{"formula": "LaPt2Ga", "sg": "Pnma", "xc": "DFT (r2SCAN)", "La 5d partial density of states at the Fermi level per eV per La atom": 0.60, "La 4f partial density of states at the Fermi level per eV per La atom": 0.094, "Pt 5d partial density of states at the Fermi level per eV per Pt atom": 0.22, "Ga 4s partial density of states at the Fermi level per eV per Ga atom": 0.063, "Ga 4p partial density of states at the Fermi level per eV per Ga atom": 0.58}